PET-OMat-S (machine-learned potential) gives Pd2Au (space group Immm) a ΔEf of -0.07 eV per atom.